First-principles data

Q: What does PBEsol+D3(BJ) give for zinc-blende InSb(110) surface (13.8 Å film) (remark: doubtful: it includes the strain energy of another functional's geometry)?
A: The E_surf is 0.7 J m-2.

Q: What does DFT (PBE) give for Cd(Al) in khatyrkite (Al2Cu) (1 in 16)?
A: The density of states within about 0.4 eV of the Fermi energy is 0.362 states/eV per atom.

Q: What does DFT (PBEsol) give for SrCa2F6(100) surface in I4/mmm (5.9 Å film)?
A: The IP is 6.4 eV.

Q: What does PBE+D3(BJ) give for Cl(Se) in NbSSe in P-3m1 (1 in 8)?
A: The lattice constant a is 3.350 angstrom, the unit cell dimension c is 12.27 angstrom, the avg. dopant–NN distance (3 neighbors) is 2.565 angstrom and the lattice volume change on a per-atom basis is -0.079 %.

Q: What does rev-vdW-DF2 give for neutral V(Se) in rhombohedral GeSe (32-atom cell, Se-rich) (remark: doubtful: it includes the strain energy of another functional's geometry)?
A: The defect formation enthalpy ΔHf is 2.0 eV.

Q: What does r2SCAN meta-GGA give for LaNiSi(110) surface in I4_1md (7.3 Å film)?
A: The density of states within about 0.2 eV of the Fermi energy is 0.636 states/eV per atom.

Q: What does DFT-LDA give for neutral Sn(i) in SnSi2Ge3 in Cm (36-atom cell, from the pure elements) (remark: doubtful: it includes the strain energy of another functional's geometry)?
A: The defect formation enthalpy ΔHf is 3.4 eV.

Task: estimate the PBE+D3(BJ) result for P substituting for Te in Sn2S3Te in P3m1 (1 in 4).
Answer: lattice constant a 3.703 angstrom, unit cell dimension c 12.23 angstrom, avg. dopant–NN distance (3 neighbors) 2.566 angstrom and lattice volume change on a per-atom basis -1.326 %

Task: estimate the DFT (PBE) result for neutral V(As) in BAlAsSb in Pmm2 (32-atom cell).
Answer: density of states within about 0.4 eV of the Fermi energy 0.112 states/eV per atom

Q: What does rev-vdW-DF2 give for a sheet of α-PtO2 in P-3m1 (2 layers)?
A: The average electron effective mass is 1.10 m_e.

Q: What does DFT (PBEsol) give for GaSc2AlO6 in R3?
A: The average electron effective mass is 0.59 m_e.

Q: What does LAK give for the (0001) surface of Ag3AuS2 in R32 (8.2 Å film)?
A: The calculated direct band gap is 1.166 eV.

Q: What does SevenNet-0 (machine-learned potential) give for ordered VSe0.5S0.5 in Pmmn?
A: The formation energy per atom is -0.7 eV per atom.

Task: estimate the r2SCAN meta-GGA result for ordered Si0.5Ge2.5N4 in I-4 (remark: doubtful: it includes the strain energy of another functional's geometry).
Answer: ΔE_mix vs. I-43d Si3N4 and I-43d Ge3N4 3.899 meV/atom

Q: What does PET-MAD-S 1.6 (machine-learned potential) give for neutral V(Ga) (site 1 of 3) in Ga5BAs6 in Pmm2 (24-atom cell, from the pure elements)?
A: The defect formation enthalpy ΔHf is 3.4 eV.

Task: estimate the rVV10 result for an isolated sheet of GeSb2S2Te2 in R3m (2 layers) (remark: doubtful).
Answer: conduction band minimum below the vacuum level 6.1 eV

Q: What does DFT-LDA give for an isolated sheet of CrSiTe3 in R-3 (1 layer)?
A: The IP is 5.3 eV.

Q: What does WC give for cubic CdS(110) surface in F-43m (4.1 Å film)?
A: The conduction band minimum below the vacuum level is 3.6 eV.
Measurements on CdS (P63mc) find an electron affinity of 4.5 eV (n-type).

Q: What does rev-vdW-DF2 give for an isolated sheet of InBr in Cmcm (1 layer)?
A: The cleavage energy Ecl is 0.3 J m-2.

Task: estimate the DFT-LDA result for MnPSe3 in R-3 (remark: not the ground state).
Answer: magnetization M 0.9 μB/atom

Task: estimate the DFT (PBEsol) result for Nb4TaVC2N4 in Cm.
Answer: mean atomic volume 10 Å³ per atom

Q: What does PW91 give for the (001) surface of alpha-cristobalite GeO2 in P41212 (9.1 Å film)?
A: The conduction band minimum below the vacuum level is 6.2 eV.

Q: What does r2SCAN meta-GGA give for ordered In0.2Al0.8P0.5Sb0.1As0.4 in Cm?
A: The formation energy per atom is -0.6 eV per atom.

Q: What does DFT-LDA give for ordered TaTeSe0.5S0.5 in P3m1 (remark: doubtful: it includes the strain energy of another functional's geometry)?
A: The ΔE_mix vs. P3m1 Ta2Se3S and P3m1 Ta2Te3S is 1.565 meV/atom.